Simulation summary

crystal  system  functional  remark  ΔG° at 25 °C [kJ mol⁻¹]
aqueous conversion of [Cr(OH)(H2O)4]⁺ (square pyramidal, quintet) to [Cr(OH)(H2O)5]⁺ (octahedral, quintet)  water in the balanced reaction taken as liquid  ωB97M-V/SMD//B3LYP-D4 with no outer waters  not checked against measurements  6.0
aqueous conversion of [VO(H3SiO4)(OH)2] (tetrahedral, singlet, ligand bound by 1 O, protonated at O ×3) to [VO2(H3SiO4)(H2O)3] (octahedral, singlet, ligand bound by 1 O, protonated at O ×3)  balanced by liquid water; ligand, in any protonation state: silicate  PBE0-D3(BJ)/SMD//B3LYP-D4 with no outer waters  not checked against measurements  46.5
the aqueous conversion of [Ru(C2H3O3)(H2O)4]²⁺ (octahedral, doublet, ligand bound by 1 alcohol OH and 1 carboxyl O, protonated at coordinated alcohol O) to [Ru(C2H3O3)(H2O)5]²⁺ (octahedral, doublet, ligand bound by 1 alcohol O, protonated at carboxyl O)  balanced by liquid water; ligand, in any protonation state: glycolate  PBE0-D3(BJ)/SMD//B3LYP-D4 with no outer waters  not checked against measurements  14.9
the aqueous conversion of [Ni(C4H5NO4)(H2O)3] (octahedral, triplet, ligand bound by 1 amine N and 2 carboxyl O) to [Ni(C4H5NO4)(H2O)4] (octahedral, triplet, ligand bound by 1 amine N and 1 carboxyl O)  balanced by liquid water; ligand, in any protonation state: L-aspartate  PBE0-D3(BJ)/SMD//B3LYP-D4 with no outer waters  not checked against measurements  22.4
the aqueous conversion of [Ba(NO3)(H2O)8]⁺ (distorted capped square antiprismatic, singlet, ligand bound by 1 O) to [Ba(NO3)(H2O)6]⁺ (dodecahedral, singlet, ligand bound by 2 O)  balanced by liquid water; ligand, in any protonation state: nitrate  PBE0-D3(BJ)/SMD//B3LYP-D4 with no outer waters  not checked against measurements  -15.5
aqueous conversion of [La(HO2)(H2O)7]²⁺ (capped square antiprismatic, singlet, ligand bound by 1 O and 1 OH, protonated at coordinated O) to [La(HO2)(H2O)6]²⁺ (dodecahedral, singlet, ligand bound by 1 O and 1 OH, protonated at coordinated O)  balanced by liquid water; ligand, in any protonation state: peroxide  ωB97M-V/SMD//B3LYP-D4 with 12 explicit outer waters and a learned potential's vibrations  not checked against measurements; unsure by about 10 kJ/mol  21.0
the aqueous conversion of [Ce(NH3)(H2O)8]³⁺ (tricapped trigonal prismatic, doublet) to [Ce(NH3)(H2O)6]³⁺ (capped octahedral, doublet)  balanced by liquid water  LC-ωPBE-D3(BJ)/SMD//B3LYP-D4 with no outer waters  not checked against measurements  -4.2
aqueous conversion of [Si(C4H4O6)(OH)3]⁻ (trigonal bipyramidal, singlet, ligand bound by 1 alcohol O and 1 carboxyl O, protonated at alcohol O and carboxyl O) to [Si(C4H3O6)(OH)2]⁻ (tetrahedral, singlet, ligand bound by 1 alcohol O and 1 carboxyl O, protonated at alcohol O)  balanced by liquid water; ligand, in any protonation state: L-tartrate  PBE0-D3(BJ)/SMD//B3LYP-D4 with no outer waters  not checked against measurements  16.5
aqueous conversion of [Ba(H2PO4)(H2O)8]⁺ (tricapped trigonal prismatic, singlet, ligand bound by 1 phosphoryl O, protonated at phosphoryl O ×2) to [Ba(H2PO4)(H2O)7]⁺ (square antiprismatic, singlet, ligand bound by 1 phosphoryl O, protonated at phosphoryl O ×2)  balanced by liquid water; ligand, in any protonation state: phosphate  ωB97M-V/SMD//B3LYP-D4 with no outer waters  not checked against measurements  -7.6
aqueous conversion of [Ni(OH)3(H2O)3] (octahedral, doublet) to [Ni(OH)3(H2O)2] (square pyramidal, doublet)  water in the balanced reaction taken as liquid  ωB97M-V/SMD//B3LYP-D4 with no outer waters  not checked against measurements  3.4
aqueous conversion of [Cu(C3H4N2)2(H2O)4]²⁺ (octahedral, doublet, ligand bound by 2 ring N, protonated at ring N ×2) to [Cu(C3H4N2)2(H2O)3]²⁺ (square pyramidal, doublet, ligand bound by 2 ring N, protonated at ring N ×2)  balanced by liquid water; ligand, in any protonation state: pyrazole  LC-ωPBE-D3(BJ)/SMD//B3LYP-D4 with no outer waters  not checked against measurements  -3.5
aqueous conversion of [Ru(C6H5O)(H2O)5]²⁺ (octahedral, doublet, ligand bound by 1 phenolic O) to [Ru(C6H6O)(OH)(H2O)4]²⁺ (octahedral, doublet, ligand bound by 1 phenolic OH)  balanced by liquid water; ligand, in any protonation state: phenolate  r²SCAN-D4/SMD//B3LYP-D4 with no outer waters  not checked against measurements  36.7
aqueous conversion of [Ru(C3H3O4)(H2O)4]²⁺ (octahedral, doublet, ligand bound by 2 carboxyl O, protonated at carboxyl O) to [Ru(C3H3O4)(H2O)5]²⁺ (octahedral, doublet, ligand bound by 1 carboxyl O, protonated at carboxyl O)  balanced by liquid water; ligand, in any protonation state: malonate  ωB97M-V/SMD//B3LYP-D4 with no outer waters  not checked against measurements  0.6
aqueous conversion of [AsO2(HO2)(OH)]⁻ (tetrahedral, singlet, ligand bound by 1 O, protonated at O) to [AsO(HO2)(OH)3]⁻ (trigonal bipyramidal, singlet, ligand bound by 1 O, protonated at O)  balanced by liquid water; ligand, in any protonation state: peroxide  LC-ωPBE-D3(BJ)/SMD//B3LYP-D4 with no outer waters  not checked against measurements  29.1
aqueous conversion of [NbOCl2(OH)(H2O)2] (distorted octahedral, singlet) to [NbOCl2(OH)(H2O)] (square pyramidal, singlet)  water in the balanced reaction taken as liquid  LC-ωPBE-D3(BJ)/SMD//B3LYP-D4 with no outer waters  not checked against measurements  16.8
the aqueous conversion of [Co(OH)4(H2O)2]⁻ (octahedral, singlet) to [Co(OH)4]⁻ (tetrahedral, quintet)  balanced by liquid water  LC-ωPBE-D3(BJ)/SMD//B3LYP-D4 with no outer waters  not checked against measurements  -61.4
the aqueous conversion of [Ga(C3H2O4)2(H2O)2]⁻ (octahedral, singlet, ligand bound by 4 carboxyl O) to [Ga(C3H2O4)2(H2O)]⁻ (trigonal bipyramidal, singlet, ligand bound by 4 carboxyl O)  balanced by liquid water; ligand, in any protonation state: malonate  LC-ωPBE-D3(BJ)/SMD//B3LYP-D4 with no outer waters  not checked against measurements  9.6
the aqueous conversion of [CrF(H2O)5]⁺ (octahedral, quintet) to [CrF(H2O)3]⁺ (square planar, quintet)  balanced by liquid water  r²SCAN-D4/SMD//B3LYP-D4 with no outer waters  not checked against measurements  -3.5
aqueous conversion of [Sr(C6H5O7)(H2O)5]⁻ (dodecahedral, singlet, ligand bound by 1 alcohol OH and 2 carboxyl O, protonated at coordinated alcohol O) to [Sr(C6H5O7)(H2O)5]⁻ (dodecahedral, singlet, ligand bound by 3 carboxyl O, protonated at alcohol O)  ligand, in any protonation state: citrate  ωB97M-V/SMD//B3LYP-D4 with no outer waters  not checked against measurements  10.2
aqueous conversion of [FeF5(H2O)]²⁻ (octahedral, sextet) to [FeF5]²⁻ (trigonal bipyramidal, sextet)  water in the balanced reaction taken as liquid  r²SCAN-D4/SMD//B3LYP-D4 with no outer waters  not checked against measurements  -5.0
aqueous conversion of [Bi(C2H3N3)(OH)(H2O)4]²⁺ (pentagonal pyramidal, singlet, ligand bound by 1 ring N, protonated at ring N) to [Bi(C2H3N3)(OH)(H2O)3]²⁺ (square pyramidal, singlet, ligand bound by 1 ring N, protonated at ring N)  balanced by liquid water; ligand, in any protonation state: 1,2,4-triazole  r²SCAN-D4/SMD//B3LYP-D4 with no outer waters  not checked against measurements  0.3
aqueous conversion of [Ag(H2O)5]⁺ (trigonal bipyramidal, singlet) to [Ag(H2O)4]⁺ (tetrahedral, singlet)  water in the balanced reaction taken as liquid  PBE0-D3(BJ)/SMD//B3LYP-D4 with no outer waters  not checked against measurements; a structure keeps a stray imaginary mode  -3.1
aqueous conversion of [Nb(C4H4O6)(OH)3(H2O)] (distorted octahedral, singlet, ligand bound by 1 alcohol O and 1 carboxyl O, protonated at alcohol O and carboxyl O) to [NbO(C4H5O6)(OH)2(H2O)] (octahedral, singlet, ligand bound by 1 alcohol O and 1 carboxyl O, protonated at alcohol O and carboxyl O ×2)  balanced by liquid water; ligand, in any protonation state: L-tartrate  r²SCAN-D4/SMD//B3LYP-D4 with no outer waters  not checked against measurements  23.2
aqueous conversion of [Mn(HO2)(H2O)5]⁺ (octahedral, sextet, ligand bound by 1 O, protonated at O) to [Mn(H2O2)(OH)(H2O)3]⁺ (trigonal bipyramidal, sextet, ligand bound by 1 OH, protonated at O and coordinated O)  balanced by liquid water; ligand, in any protonation state: peroxide  PBE0-D3(BJ)/SMD//B3LYP-D4 with no outer waters  not checked against measurements  10.5